Calculated properties

Formula  Symmetry  System  Functional  Result
AlGa6As6Sb  Cm  -1.6% (001) biaxial strain  GFN1-xTB (tight binding)  energy relative to the unstrained cell 3.791 meV/atom; mean in-plane stress, positive in tension -1.579 GPa
yttrium scandium indium nitride YSc2InN4  P4mm  -  r²SCAN  volume 12.7 Å³/atom
CdSiAsCl  P3m1  lattice fixed to that of CdSiSbCl  LDA  density of states within about 0.2 eV of the Fermi level 0.390 states/eV per atom
delta-WN  P-6m2  +1% (0001) biaxial strain  GGA-PBE  lowest optical phonon at the zone centre (negative if imaginary) 438.7 cm⁻¹
Mn2AsCl  Cm  on the lattice of Mn2PCl  HSE06  net magnetic moment 0.00 μB/atom
tantalum niobium tungsten carbide Ta2NbWC4  P-6m2  -3% (0001) biaxial strain  r²SCAN  density of states within about 0.2 eV of the Fermi level 0.598 states/eV per atom; energy relative to the unstrained cell 47.51 meV/atom; mean in-plane stress, positive in tension -23.52 GPa
Mg3CuZn2O6  P3m1  -  GGA-PBEsol  volume 11.7 Å³/atom
niobium tin oxide NbSnO4  R-3m  -  SevenNet-l3i5 (machine-learned potential)  bulk modulus 129 GPa